First-principles data

We ran DFT-PBEsol on GeSiO4 (C2) (+4.5% uniaxial deformation along [001], cell otherwise fixed) and found that its electron effective mass is 0.62 electron masses.
When Zn3SeTe2 (C222_1) is calculated with AM05, the electron effective mass is 0.09 electron masses.
We ran DFT (r2SCAN) on WMoSeTe2S (P3m1) (biaxially strained by +1% in the (0001) plane) and found that its electron effective mass is 0.83 electron masses.
When ScNbO4 (scandium niobium oxide) (Cmmm) is calculated with DFT (r2SCAN), the electron effective mass is 0.87 electron masses.
When cubic perovskite PbSnO3 is calculated with revTPSS, the electron effective mass is 0.24 electron masses.
We ran PBE+D4 on GaP (gallium phosphide) (R-3m) and found that its electron effective mass is 0.28 electron masses. When GaP (F-43m) is measured, the electron mass is 0.254 m_e.
We ran DFT (r2SCAN) on tetragonal perovskite PbTiO3 (remark: doubtful) and found that its electron effective mass is 0.83 electron masses.
We ran DFT-PBEsol on Zn4SnSiO8 (I-4) and found that its electron effective mass is 0.25 electron masses.
We ran PBE+SOC on 2H-ScCuO2 (at p = 3 GPa) and found that its electron effective mass is 1.08 electron masses.
When Sc3InN4 (scandium indium nitride) (P-43m) (biaxially strained by -1% in the (111) plane) is calculated with mBJ, the electron effective mass is 0.38 electron masses.
When Ga2Al3Sb5 (gallium aluminum antimonide) (Imm2) (biaxially strained by -0.75% in the (100) plane) is calculated with DFT-PBEsol, the electron effective mass is 0.15 electron masses.
We ran DFT (r2SCAN) on SiO2 (C2) and found that its electron effective mass is 0.54 electron masses. When SiO2 (amorphous) is measured, the electron mass is 0.5 m_e (film, tunnelling effective mass, thermally grown thin oxide, Fowler-Nordheim tunnelling).
We ran DFT (r2SCAN) on Hf2ZrO6 (P-3m1) and found that its electron effective mass is 1.05 electron masses.
We ran WC on CdZnSnO4 (cadmium zinc tin oxide) (Imma) and found that its electron effective mass is 0.17 electron masses.
We ran DFT-PBEsol on MgZnSiO4 (I2_12_12_1) (applied [010]–[100] shear of +1.5%) and found that its electron effective mass is 0.37 electron masses.
When 15R-SiC (R3m) ((0001) plane strained biaxially by +1%, remaining dimensions unchanged) is calculated with BLYP+D3(BJ), the electron effective mass is 0.37 electron masses. When unstrained SiC (15R, R3m) is measured, the electron mass is 1 m_e.
When MgHgS2 (magnesium mercury sulfide) (P-4m2) is calculated with r²SCAN+D4, the electron effective mass is 0.18 electron masses.
We ran DFT-PBE on Mg3Zn2O5 (magnesium zinc oxide) (R-3m) (biaxially strained by -1.5% in the (0001) plane) and found that its electron effective mass is 0.32 electron masses.
When TiWO5 (titanium tungsten oxide) (Pmc2_1) (biaxially strained by -1% in the (001) plane) is calculated with DFT-PBE (remark: doubtful), the electron effective mass is 1.54 electron masses.
When GeF2 (P212121) is calculated with DFT (r2SCAN), the electron effective mass is 0.98 electron masses.
When PbAl2ZrO6 (lead aluminum zirconium oxide) (P4/mmm) is calculated with DFT (r2SCAN), the electron effective mass is 0.75 electron masses.
When Cd3S2Se (Cm) (biaxially strained by -1.5% in the (100) plane) is calculated with DFT-PBEsol, the electron effective mass is 0.09 electron masses.
We ran DFT-PBEsol on KBaZrNbO6 (F-43m) and found that its electron effective mass is 0.48 electron masses.
We ran DFT-PBE on GeSi3O8 (Cmmm) (+1.6% biaxial strain in the (001) plane) and found that its electron effective mass is 0.40 electron masses.